First-principles data

Task: estimate the DFT-r2SCAN result for Nb2V3Mo2 in R-3m.
Answer: free-carrier plasma frequency 3.97 eV, root-mean-square Fermi velocity 3.10 ×10⁵ m/s, product of resistivity and mean free path 10.9 ×10⁻¹⁶ Ω m², ω$_{p}$,min 3.93 eV, highest plasma frequency ω$_{p}$ in any direction 4.05 eV and resistivity–mean free path product along the best axis 10.6 ×10⁻¹⁶ Ω m²

Q: What does DFT-r2SCAN give for TaW in Cmme, #67?
A: The free-carrier plasma frequency is 7.12 eV, the root-mean-square Fermi velocity is 6.94 ×10⁵ m/s, the product of resistivity and mean free path is 7.32 ×10⁻¹⁶ Ω m², the ω$_{p}$,min is 6.65 eV, the highest plasma frequency ω$_{p}$ in any direction is 7.73 eV and the resistivity–mean free path product along the best axis is 6.16 ×10⁻¹⁶ Ω m².

Q: What does DFT-r2SCAN give for Sc5HfPd6 in Immm?
A: The free-carrier plasma frequency is 5.75 eV, the root-mean-square Fermi velocity is 5.93 ×10⁵ m/s, the product of resistivity and mean free path is 9.28 ×10⁻¹⁶ Ω m², the ω$_{p}$,min is 5.40 eV, the highest plasma frequency ω$_{p}$ in any direction is 5.98 eV and the resistivity–mean free path product along the best axis is 8.60 ×10⁻¹⁶ Ω m².

Q: What does DFT-r2SCAN give for MnFeAl$_{2}$ in P4/mmm, #123?
A: The free-carrier plasma frequency is 3.25 eV, the root-mean-square Fermi velocity is 3.46 ×10⁵ m/s, the product of resistivity and mean free path is 16.9 ×10⁻¹⁶ Ω m², the ω$_{p}$,min is 3.17 eV, the highest plasma frequency ω$_{p}$ in any direction is 3.40 eV and the resistivity–mean free path product along the best axis is 16.7 ×10⁻¹⁶ Ω m².

Q: What does DFT-r2SCAN give for platinum in I4/mmm, #139?
A: The free-carrier plasma frequency is 10.14 eV, the root-mean-square Fermi velocity is 7.54 ×10⁵ m/s, the product of resistivity and mean free path is 3.87 ×10⁻¹⁶ Ω m², the ω$_{p}$,min is 9.89 eV, the highest plasma frequency ω$_{p}$ in any direction is 10.62 eV and the resistivity–mean free path product along the best axis is 3.44 ×10⁻¹⁶ Ω m².
Experiment gives Pt (Fm-3m) a plasma energy of 6.6 eV (300 K, infrared Drude fit).

Q: What does DFT-r2SCAN give for Ta$_{3}$B$_{2}$ in P4/mbm, #127?
A: The free-carrier plasma frequency is 4.74 eV, the root-mean-square Fermi velocity is 6.65 ×10⁵ m/s, the product of resistivity and mean free path is 15.3 ×10⁻¹⁶ Ω m², the ω$_{p}$,min is 4.32 eV, the highest plasma frequency ω$_{p}$ in any direction is 5.49 eV and the resistivity–mean free path product along the best axis is 11.8 ×10⁻¹⁶ Ω m².

Task: estimate the DFT-r2SCAN result for Y6NiIn2 in P-62m.
Answer: free-carrier plasma frequency 2.69 eV, root-mean-square Fermi velocity 3.19 ×10⁵ m/s, product of resistivity and mean free path 25.1 ×10⁻¹⁶ Ω m², ω$_{p}$,min 1.53 eV, highest plasma frequency ω$_{p}$ in any direction 4.13 eV and resistivity–mean free path product along the best axis 11.6 ×10⁻¹⁶ Ω m²

Task: estimate the DFT-r2SCAN result for Zr$_{2}$Pd$_{8}$Si in Immm, #71.
Answer: free-carrier plasma frequency 2.91 eV, root-mean-square Fermi velocity 3.91 ×10⁵ m/s, product of resistivity and mean free path 26.4 ×10⁻¹⁶ Ω m², ω$_{p}$,min 2.02 eV, highest plasma frequency ω$_{p}$ in any direction 3.63 eV and resistivity–mean free path product along the best axis 15.9 ×10⁻¹⁶ Ω m²

Task: estimate the DFT-r2SCAN result for Ca$_{5}$Ge$_{3}$H in I4/mcm, #140.
Answer: free-carrier plasma frequency 1.39 eV, root-mean-square Fermi velocity 2.08 ×10⁵ m/s, product of resistivity and mean free path 57.7 ×10⁻¹⁶ Ω m², ω$_{p}$,min 1.13 eV, highest plasma frequency ω$_{p}$ in any direction 1.81 eV and resistivity–mean free path product along the best axis 35.3 ×10⁻¹⁶ Ω m²

Task: estimate the DFT-r2SCAN result for TaNiZn in Pmma, #51.
Answer: free-carrier plasma frequency 4.25 eV, root-mean-square Fermi velocity 4.76 ×10⁵ m/s, product of resistivity and mean free path 13.7 ×10⁻¹⁶ Ω m², ω$_{p}$,min 2.19 eV, highest plasma frequency ω$_{p}$ in any direction 6.06 eV and resistivity–mean free path product along the best axis 7.08 ×10⁻¹⁶ Ω m²

Task: estimate the DFT-r2SCAN result for MnZn$_{2}$Ga in I4/mmm, #139.
Answer: free-carrier plasma frequency 6.40 eV, root-mean-square Fermi velocity 7.59 ×10⁵ m/s, product of resistivity and mean free path 9.59 ×10⁻¹⁶ Ω m², ω$_{p}$,min 6.29 eV, highest plasma frequency ω$_{p}$ in any direction 6.45 eV and resistivity–mean free path product along the best axis 8.85 ×10⁻¹⁶ Ω m²

Task: estimate the DFT-r2SCAN result for Pt$_{5}$AlP in P4/mmm, #123.
Answer: free-carrier plasma frequency 3.05 eV, root-mean-square Fermi velocity 6.59 ×10⁵ m/s, product of resistivity and mean free path 39.8 ×10⁻¹⁶ Ω m², ω$_{p}$,min 2.83 eV, highest plasma frequency ω$_{p}$ in any direction 3.43 eV and resistivity–mean free path product along the best axis 30.5 ×10⁻¹⁶ Ω m²

Task: estimate the DFT-r2SCAN result for Y$_{2}$RhGeSi in C2/m, #12.
Answer: free-carrier plasma frequency 2.29 eV, root-mean-square Fermi velocity 3.09 ×10⁵ m/s, product of resistivity and mean free path 31.8 ×10⁻¹⁶ Ω m², ω$_{p}$,min 1.96 eV, highest plasma frequency ω$_{p}$ in any direction 2.47 eV and resistivity–mean free path product along the best axis 26.8 ×10⁻¹⁶ Ω m²

Task: estimate the DFT-r2SCAN result for YCo$_{2}$Sb$_{2}$ in P4/nmm, #129.
Answer: free-carrier plasma frequency 4.01 eV, root-mean-square Fermi velocity 4.70 ×10⁵ m/s, product of resistivity and mean free path 15.1 ×10⁻¹⁶ Ω m², ω$_{p}$,min 3.19 eV, highest plasma frequency ω$_{p}$ in any direction 4.36 eV and resistivity–mean free path product along the best axis 12.9 ×10⁻¹⁶ Ω m²

Task: estimate the r2SCAN+rVV10 result for AgBiGeTe3 in P21/m.
Answer: free-carrier plasma frequency 0.44 eV, root-mean-square Fermi velocity 2.33 ×10⁵ m/s, product of resistivity and mean free path 654 ×10⁻¹⁶ Ω m², ω$_{p}$,min 0.32 eV, highest plasma frequency ω$_{p}$ in any direction 0.50 eV and resistivity–mean free path product along the best axis 534 ×10⁻¹⁶ Ω m²

Task: estimate the r2SCAN+rVV10 result for Ca3La2YTe6 in C2/m.
Answer: free-carrier plasma frequency 3.06 eV, root-mean-square Fermi velocity 5.04 ×10⁵ m/s, product of resistivity and mean free path 28.0 ×10⁻¹⁶ Ω m², ω$_{p}$,min 2.58 eV, highest plasma frequency ω$_{p}$ in any direction 3.35 eV and resistivity–mean free path product along the best axis 24.3 ×10⁻¹⁶ Ω m²